Calculated properties

| Compound | Space group | Case | Method | Result |
|---|---|---|---|---|
| orthorhombic Sn₂BaO₅ | No. 55 | - | DFT-HSE06 | largest principal value of the lattice thermal conductivity tensor at room temperature (HSE06, phonon BTE) 9.42 W/(m K) |
| tetragonal Ga₅AgS₈ | No. 111 | - | DFT-HSE06 | largest principal value of the lattice thermal conductivity tensor at room temperature (HSE06, phonon BTE) 5.38 W/(m K) |
| monoclinic PbGeTe₂ | No. 6 | temperature: 300 | DFT-HSE06 | largest principal value of the lattice thermal conductivity tensor at room temperature (HSE06, phonon BTE) 1.91 W/(m K); mean phonon thermal conductivity κ_ph at room temperature for isotopically pure material (Boltzmann transport, HSE06) 1.42 W/(m K); relative contribution of four-phonon processes to the scattering of heat-carrying modes at room temperature, from the Boltzmann transport equation with HSE06 12.9 %; κ-weighted median phonon MFP (HSE06, BTE, 300 K) 8.9 nm; lattice thermal conductivity along the a axis at room temperature from the Boltzmann transport equation with HSE06 1.25 W/(m K); κ_L along b at room temperature (BTE, HSE06) 1.91 W/(m K) |
| rhombohedral LaNaSe₂ | No. 166 | - | DFT-HSE06 | largest principal value of the lattice thermal conductivity tensor at room temperature (HSE06, phonon BTE) 3.51 W/(m K) |